The reaction Si-H* + ZrCp(NMe2)3 → Si-Zr(C5H5)(NMe2)2* + HNMe2 (ligand exchange on a hydrogen-ended surface) on (2×1)-reconstructed Si0.5Ge0.5(100) surface with each dimer atom capped by a single hydrogen atom (1.22 nm² supercell) was studied in transition-state theory on rev-vdW-DF2//r2SCAN+rVV10 (remark: not checked against measurements; a lower path may exist; one random arrangement of the alloy), where its log k (base 10, s⁻¹) referenced to the adsorbed state, T = 100 °C equals 6.0, its log k (base 10, s⁻¹) referenced to the adsorbed state, T = 200 °C equals 7.3, its log k (base 10, s⁻¹) referenced to the adsorbed state, T = 300 °C equals 8.2 and its log k (base 10, s⁻¹) referenced to the adsorbed state, T = 400 °C equals 8.9.
Within transition-state theory on r2SCAN+rVV10, the reaction SiH3CH3(g) → SiH2CH3* + H* (dissociative adsorption) at the two atoms of one dimer (bare Si and bare Si) on clean Si(001)-2×1, strained by +1.5% in its plane (2.44 nm² cell) (remark: this method missed its lab check on barriers) is found to have a log k (base 10, s⁻¹) referenced to the adsorbed state, T = 400 °C of 10.0.
Within transition-state theory on rev-vdW-DF2//r2SCAN+rVV10, the reaction O-H* + Co(EtCp)2 → O-Co(EtCp)* + EtCpH (first ligand exchange) on hydroxylated α-cristobalite SiO2(101) with 4.9 single silanols per nm² (1.63 nm² supercell) (remark: r2SCAN+rVV10 missed its lab check on barriers; a spin crossing wasn't calculated; the products lie above the transition state) is found to have a log k (base 10, s⁻¹) referenced to the adsorbed state, T = 100 °C of -3.5, a log k (base 10, s⁻¹) referenced to the adsorbed state, T = 200 °C of -0.1, a log k (base 10, s⁻¹) referenced to the adsorbed state, T = 300 °C of 2.1 and a log k (base 10, s⁻¹) referenced to the adsorbed state, T = 400 °C of 3.7.
The etch step (*N)Si(OH)3 + H2O(g) + H2O(g) → *NH + H2O(g) + Si(OH)4(g) (H2O breaking the last Si-N back bond, with a second H2O as the proton's relay; once the site has reacted with 2 H2O) on β-Si3N4(0001) with a mixed termination of 6.0 NH2 nm⁻² and 6.0 NH nm⁻² (cell area 1.50 nm²) was studied in transition-state theory on HSE06-D3(BJ)//r2SCAN+rVV10 (remark: r2SCAN+rVV10 missed its lab check on barriers), where its decadic logarithm of the barrier-crossing rate constant in s⁻¹ from the adsorbed state at 25 °C equals -20.3, its decadic logarithm of the barrier-crossing rate constant in s⁻¹ from the adsorbed state at 250 °C equals -6.1 and its decadic logarithm of the barrier-crossing rate constant in s⁻¹ from the adsorbed state at 600 °C equals 1.5.
The ligand transfer F* + Zn(C2H5)2 → C2H5* + ZnF(C2H5), which hands C2H5 to a top Zr atom (originally bonded to 6 F) on β-ZrF4(-111) (1.80 nm² cell) was studied in transition-state theory on ωB97M-V//r2SCAN+rVV10 (remark: r2SCAN+rVV10 missed its lab check on barriers; a lower path may exist; the products lie above the transition state), where its common logarithm of the elementary-step rate constant in s⁻¹ at 150 °C, referenced to the adsorbed state equals 5.5, its common logarithm of the elementary-step rate constant in s⁻¹ at 250 °C, referenced to the adsorbed state equals 6.5 and its common logarithm of the elementary-step rate constant in s⁻¹ at 350 °C, referenced to the adsorbed state equals 7.2.
Within transition-state theory on r2SCAN+rVV10, the reaction O-H* + Si2Cl6 → O-Si(SiCl3)Cl2* + HCl (first ligand exchange; SiCl3 = trichlorosilyl) on GaN(0001), with OH on three in four of the top Ga atoms and H2O on the rest (1.05 nm² supercell) (remark: this method missed its lab check on barriers; a more strongly bound state lies off this path; other bonds change too; the polar slab has an unscreened field) is found to have a log k (base 10, s⁻¹) referenced to the adsorbed state, T = 100 °C of 5.3, a log k (base 10, s⁻¹) referenced to the adsorbed state, T = 200 °C of 7.3, a log k (base 10, s⁻¹) referenced to the adsorbed state, T = 300 °C of 8.5 and a log k (base 10, s⁻¹) referenced to the adsorbed state, T = 400 °C of 9.4.
Within transition-state theory on RPBE//r2SCAN+rVV10, the reaction O-H* + (O)2InMe* → (O)3In* + CH4 (later ligand exchange; following O-H* + InMe3 → O-InMe2* + CH4 and then O-H* + O-InMe2* → (O)2InMe* + CH4; the grafted In is bonded to two O and one OH of the surface) on hydroxylated α-Al2O3 (0001) with a bridging OH density of 15.3 nm⁻² (cell area 1.37 nm²) (remark: r2SCAN+rVV10 missed its lab check on barriers) is found to have a lg k (k in s⁻¹) from the initial state at 100 °C of -15.6, a lg k (k in s⁻¹) from the initial state at 200 °C of -9.6, a lg k (k in s⁻¹) from the initial state at 300 °C of -5.8 and a lg k (k in s⁻¹) from the initial state at 400 °C of -3.0.
Within transition-state theory on HSE06-D3(BJ)//r2SCAN+rVV10 with a ωB97M-V cluster correction, the etch step (*Ge)2(*GeH)GeF + HF(g) → (*Ge)2GeF2 + *GeH2 (HF breaking the Ge-Ge dimer bond) on H-terminated Ge(100)-(2×1) (one H per dimer atom) (cell area 1.28 nm²) (remark: r2SCAN+rVV10 missed its lab check on barriers) is found to have a decadic logarithm of the barrier-crossing rate constant in s⁻¹ from the adsorbed state at 25 °C of -13.5, a decadic logarithm of the barrier-crossing rate constant in s⁻¹ from the adsorbed state at 250 °C of -2.2 and a decadic logarithm of the barrier-crossing rate constant in s⁻¹ from the adsorbed state at 600 °C of 3.8.
Within transition-state theory on RPBE//r2SCAN+rVV10, the reaction NH2* → NH* + H* (decomposition of an adsorbed fragment; the group's H moves to a surface Si atom that is bonded to its site) at the two atoms of one dimer (Si-NH2 and bare Si) on otherwise H-covered 2×1 surface of 3C-SiC(001) (1.52 nm² supercell) (remark: r2SCAN+rVV10 missed its lab check on barriers; the reference surface relaxed to a lower form) is found to have a common logarithm of the reaction rate constant over the barrier (s⁻¹) at T = 1100 °C of 5.7, a common logarithm of the reaction rate constant over the barrier (s⁻¹) at T = 1350 °C of 7.0 and a common logarithm of the reaction rate constant over the barrier (s⁻¹) at T = 1600 °C of 7.9.
The reaction O-Ti(OiPr)3* + H2O → O-Ti(OH)(OiPr)2* + iPrOH (co-reactant's ligand exchange; following O-H* + Ti(OiPr)4 → O-Ti(OiPr)3* + iPrOH; the grafted Ti is bonded to two O and one OH of the surface) on non-crystalline Ta2O5 with 4.7 surface OH per nm² (1.27 nm² supercell) was studied in transition-state theory on HSE06-D3(BJ)//r2SCAN+rVV10 (remark: r2SCAN+rVV10 missed its lab check on barriers; one patch of a glass that a learned potential made; the barrier may be largely the molecule's release from another site; the products lie above the transition state), where its log k (base 10, s⁻¹) referenced to the adsorbed state, T = 300 °C equals 5.4 and its log k (base 10, s⁻¹) referenced to the adsorbed state, T = 400 °C equals 6.5.
Within transition-state theory on rev-vdW-DF2//r2SCAN+rVV10, the reaction O-H* + O-La(C5H5)2* → (O)2La(C5H5)* + CpH (later ligand exchange; following O-H* + LaCp3 → O-La(C5H5)2* + CpH; the grafted La is bonded to one O and two OH of the surface) on hydroxylated hexagonal La2O3(0001) (10.0 OH nm⁻²) (1.20 nm² supercell) (remark: r2SCAN+rVV10 missed its lab check on barriers; the products lie above the transition state) is found to have a common logarithm of the reaction rate constant over the barrier (s⁻¹) at T = 100 °C of 1.4, a common logarithm of the reaction rate constant over the barrier (s⁻¹) at T = 200 °C of 3.8, a common logarithm of the reaction rate constant over the barrier (s⁻¹) at T = 300 °C of 5.4 and a common logarithm of the reaction rate constant over the barrier (s⁻¹) at T = 400 °C of 6.4.
Within transition-state theory on HSE06-D3(BJ)//r2SCAN+rVV10, the ligand transfer F* + AlH(CH3)2 → H* + AlF(CH3)2, which hands H to a top In atom (originally bonded to 3 O and 3 F) on fluorinated bixbyite In2O3(111) with 3.4 F/nm² (1.78 nm² supercell) (remark: r2SCAN+rVV10 missed its lab check on barriers; a higher saddle may lie on the way; a lower path may exist; the barrier may be largely the molecule's release from another site; the products lie above the transition state; the reagent may bind far more strongly at the surface's O) is found to have a common logarithm of the elementary-step rate constant in s⁻¹ at 150 °C, referenced to the adsorbed state of -0.6, a common logarithm of the elementary-step rate constant in s⁻¹ at 250 °C, referenced to the adsorbed state of 2.1 and a common logarithm of the elementary-step rate constant in s⁻¹ at 350 °C, referenced to the adsorbed state of 3.9.